DFT results

EAM (force field) gives FeNi (R-3m) an E − E(CsCl-type) of 109.4 meV/atom.
PBE gives FePt (R-3m) (remark: doubtful: it includes the strain energy of another functional's geometry) an E − E(CsCl-type) of -58.12 meV/atom.
SevenNet-0 (machine-learned potential) predicts that InGa (R-3m) has an E − E(CsCl-type) of 0.76 meV/atom.
PBE predicts that TlCl (Cmcm, no. 63) has an E − E(CsCl-type) of -29.82 meV/atom.
r²SCAN predicts that AlCo (R-3m, no. 166) (remark: doubtful: it includes the strain energy of another functional's geometry) has an E − E(CsCl-type) of 344.9 meV/atom.
r²SCAN gives L11 PtCo (remark: doubtful: it includes the strain energy of another functional's geometry) an E − E(CsCl-type) of -44.33 meV/atom.
r²SCAN predicts that ZnTi (R-3m, no. 166) (remark: doubtful: it includes the strain energy of another functional's geometry) has an E − E(CsCl-type) of 201.7 meV/atom.
PBEsol predicts that ZnNi (R-3m, no. 166) (initial structure: C2/m) (remark: doubtful: it includes the strain energy of another functional's geometry) has an E − E(CsCl-type) of 106.5 meV/atom.